First-principles data

At the HSE06 on r2SCAN geometries level, an O atom (bonded to 2 In and 1 Ga at 1.86 to 2.11 Å) in melt-quenched amorphous InGaZnO₄ (quench rate 270 K/ps) (non-defective cell, melt-quench realization 3) (remark: such values missed their lab check; a learned potential made the glass) shows an electric quadrupole coupling constant C_Q of the O-17 nucleus of 4.65 MHz.